Formula  Symmetry  Case  Theory  Remark  Result
Nb₃Mo₃CoAg  R3  +1.5% biaxial strain in the (0001) plane  GGA-PBEsol  -  average DOS within approximately ±0.2 eV of the Fermi level 1.153 states/eV per atom; degree of spin polarisation around EF 10.67 %; largest on-site spin moment 1.089 μ_B
MoReSe₄  P6̄m2  -  rev-vdW-DF2  -  average DOS within approximately ±0.2 eV of the Fermi level 0.589 states/eV per atom; degree of spin polarisation around EF 10.12 %; largest on-site spin moment 0.304 μ_B
V₂S₅  P2/m  at 1.5 GPa  LDA  -  average DOS within approximately ±0.2 eV of the Fermi level 0.651 states/eV per atom; degree of spin polarisation around EF 15.76 %; largest on-site spin moment 0.351 μ_B
Fe₃Rh  R3̄m  -  WC  -  average DOS within approximately ±0.2 eV of the Fermi level 0.925 states/eV per atom; average Fermi velocity 3.673 10⁵ m/s; degree of spin polarisation around EF -1.49 %; largest on-site spin moment 2.536 μ_B
Mn₃CuAu₂Sn₂  Amm2  -  rSCAN  -  average DOS within approximately ±0.2 eV of the Fermi level 0.539 states/eV per atom; degree of spin polarisation around EF -43.87 %; largest on-site spin moment 3.728 μ_B
LaRu₃Si₂  P6/mmm  +3% uniaxial strain along [0001], other dimensions held  GGA-PBEsol  -  average DOS within approximately ±0.2 eV of the Fermi level 0.958 states/eV per atom
Mo₂Ir₂NiSi₄  P3m1  -  GGA-PBEsol  -  average DOS within approximately ±0.2 eV of the Fermi level 0.473 states/eV per atom
Pt₂PdNiSi₄  Pm  +3.6% shear strain between [100] and [010]  BLYP  -  average DOS within approximately ±0.2 eV of the Fermi level 0.309 states/eV per atom; elastic strain energy 2.952 meV per atom; tangential stress 1.690 GPa
NbSTe  R3m  -  GGA-PBE  -  average DOS within approximately ±0.2 eV of the Fermi level 0.966 states/eV per atom; average Fermi velocity 2.202 10⁵ m/s
famatinite-type Cu₃AsSe₄  -  +2% biaxial strain in the (001) plane  revTPSS  -  average DOS within approximately ±0.2 eV of the Fermi level 0.298 states/eV per atom
CoPdGe₂  Pmn2₁  -  rSCAN  -  average DOS within approximately ±0.2 eV of the Fermi level 0.339 states/eV per atom
TiVSi₄  F222  -1% biaxial strain in the (100) plane  AM05  -  average DOS within approximately ±0.2 eV of the Fermi level 0.312 states/eV per atom
TiMo  Cmmm  +1% biaxial strain in the (001) plane  AM05  -  average DOS within approximately ±0.2 eV of the Fermi level 1.136 states/eV per atom; average Fermi velocity 4.616 10⁵ m/s; elastic strain energy 1.694 meV per atom; mean in-plane normal stress in the tension-positive convention 2.504 GPa
Sb₂SC  P6₃/mmc  -  LAK  -  average DOS within approximately ±0.2 eV of the Fermi level 0.205 states/eV per atom
Ni₃AgIn₂  I4mm  -  GGA-PBE  -  average DOS within approximately ±0.2 eV of the Fermi level 0.638 states/eV per atom
NaCl-type ThC  -  -  MS2  -  average DOS within approximately ±0.2 eV of the Fermi level 0.472 states/eV per atom; average Fermi velocity 4.332 10⁵ m/s
ReSTe  P6̄m2  -  r²SCAN  -  average DOS within approximately ±0.2 eV of the Fermi level 0.813 states/eV per atom
CoCdSb₂S₂  Pm  -3% biaxial strain in the (001) plane  r²SCAN  -  average DOS within approximately ±0.2 eV of the Fermi level 0.189 states/eV per atom
RuNiGe2  P4/mmm  -  GGA-PBE  -  average DOS within approximately ±0.2 eV of the Fermi level 0.550 states/eV per atom; average Fermi velocity 3.998 10⁵ m/s
TiVP₂  Imm2  +1.6% biaxial strain in the (010) plane  LDA  doubtful: the smearing may have much effect on the result  average DOS within approximately ±0.2 eV of the Fermi level 0.920 states/eV per atom; average Fermi velocity 1.863 10⁵ m/s; largest on-site spin moment 0.000 μ_B
MoReS3Se  P3m1  -3% biaxial strain in the (0001) plane, other dimensions held  optB88-vdW  -  average DOS within approximately ±0.2 eV of the Fermi level 0.271 states/eV per atom
Co3NiCu3Hg  P-6m2  -  GGA-PBEsol  -  average DOS within approximately ±0.2 eV of the Fermi level 0.868 states/eV per atom; degree of spin polarisation around EF -56.01 %; largest on-site spin moment 1.552 μ_B
CrWN₂  P6₃/mmc  -  r²SCAN  doubtful  average DOS within approximately ±0.2 eV of the Fermi level 0.548 states/eV per atom
Nb₂Se₅  I4/mmm  at 1 GPa  GGA-PBE  -  average DOS within approximately ±0.2 eV of the Fermi level 0.528 states/eV per atom